Formula, System, Functional, Remark, Result
non-crystalline Al2O3 carrying 7.2 OH per nm² of surface, "surface Al atom (bonded to 4 O, and to N of the adsorbate; 1.7 Å below the adsorbate-free surface's top heavy atom) beside intact adsorbed trimethyl(pyrrolidino)silane, θ = 0.90 nm⁻²", r2SCAN+rVV10, "one small patch, and a learned potential made the glass; the surface is metastable, as it has a lower form; a bond of the surface opens", d_min(Al–O) 1.84 Å; longest Al-O bond distance 1.97 Å; bond length between surface Al and adsorbate N 2.11 Å
reaction AlH(Me-amd)* → AlH* + Me-amd* on Al-terminated RuAl(100), "Me-amd: N,N'-dimethylacetamidinate", optB88-vdW//rev-vdW-DF2, the same calculation in rev-vdW-DF2 missed its lab check, activation barrier relative to the adsorbed reactant 0.12 eV